* monoclinic ZrO2 in P21/c, N on O's site next to N on O's site, charge +2, spin 1, on the O site with 3 Zr at a mean 2.09 Å and the O site with 3 Zr at a mean 2.09 Å, about C1 symmetry, nucleus: N with 1 N at 1.26 Å and 2 Zr at 2.23 to 2.28 Å, part of the defect and with the most spin: PBEsol on HSE06 geometries (remark: the ground state is unsure) isotropic hyperfine parameter A_iso of ¹⁴N 7.54 MHz, ¹⁴N anisotropic hyperfine constant b (A∥ = a + 2b) -9.90 MHz, net spin within the atom's Voronoi cell 0.772 electrons